Simulation summary

According to r2SCAN on r2SCAN+rVV10 geometries, a C atom (bonded to H, O and 2 C) of intact adsorbed iPrOH on bare Cu(111) (coverage 1.14 per nm²) has a C Bader charge (ground state) of 0.46 e, a final-state Bader charge of C, including the core-hole charge of -0.61 e and a Bader electrons gained by the adsorbate upon core-hole creation (overestimates the charge transfer) of 0.36.